Calculations on Ge_Sn in Zr3SnN [Cmcm] (1 in every 6 substituted) with r²SCAN yield a density of states within about 0.4 eV of the Fermi level of 0.454 states/eV per atom.